Computed values

monoclinic AuAgNb$_{10}$ [C2/m] | optB88-vdW (remark: doubtful: it includes the strain energy of another functional's geometry) | mixing energy relative to Nb$_{5}$Ag and Nb$_{5}$Au in the Cmmm structure: -1.997 meV per atom